First-principles data

## HfSnO3 (R-3)
r2SCAN+rVV10 results
single-layer electron affinity: 1.97 eV
layer thickness between outermost atomic planes: 4.40 Å
layer strain upon isolation from the bulk: 0.0 %
centre-to-centre layer separation in the crystal: 6.79 Å
shortest interlayer contact: 3.92 Å

## Ba1 F3 Li1 (Pm-3m), neutral Ba vacancy, μ_Ba at the Ba-rich limit
r²SCAN results
defect formation energy without geometry optimisation: 14.85 eV

## O3 Rh1 Sc1 (010) surface (P2$_{1}$/c), terminated by half a layer of O, with O and 2 Rh beneath, from the bulk band edges
r²SCAN results
E$_{vac}$ − E$_{CBM}$: 3.94 eV

## Ag3 S1 Se3 V1 (R3m), substitutional F impurity at the Se site, growth conditions most conducive to defect formation
r2SCAN+rVV10 with HSE06 band edges results
E$_{form}$ (E$_{F}$ at midgap): 1.58 eV

## YbAg2 (I4/mmm), (101) surface, ending in Yb over Ag and, on the other side, ending in Ag over Ag
r²SCAN results
average surface energy of the two slab faces: 1.12 J m⁻²
average isotropic surface stress (positive = tensile): 0.7 N/m

## zincblende GaAs (F-43m), substitutional In impurity at the Ga site next to the Li interstitial
HSE results
pair binding energy (positive = bound) for (In$_{\mathrm{Ga}}$–Li$_{\mathrm{i}}$)$^{+}$ from In$_{\mathrm{Ga}}^{0}$ + Li$_{\mathrm{i}}^{+}$: 0.02 eV

## V2O5 (C2/m), interstitial Li
r2SCAN+rVV10 with HSE06 band edges results
remark: further charges may be stable
FWHM at room temperature of the luminescence from hole capture by a centre of charge 0: 0.42 eV

## H8 O8 Sn1 Sr2 (100) surface (P2$_{1}$/c), terminated by H (out of OH), with O, H, O (out of OH) and Sr beneath
r²SCAN results
surface energy: 0.34 J m⁻²